First-principles data

According to r2SCAN, NaSr6O6F (R-3) has a mass density of 4.65 g cm⁻³, an energy above the lowest-energy combination of other phases of 60 meV/atom and an E_coh of 5.04 eV atom⁻¹. According to r2SCAN, Sc5Nb6N12 (R-3m) has an incompressibility of 279 GPa. According to r2SCAN, a neutral In vacancy in YRhIn (P-62m) (In-rich) has a defect formation energy of 2.32 eV. At the r²SCAN+rVV10 level, ZrSiBi (P4/nmm, tetragonal) shows a mass density of 8.51 g cm⁻³, an energy above the lowest-energy combination of other phases of 195 meV/atom, an E_coh of 4.92 eV atom⁻¹ and an electronic density of states at the Fermi level N(EF) of 0.37 per eV per atom.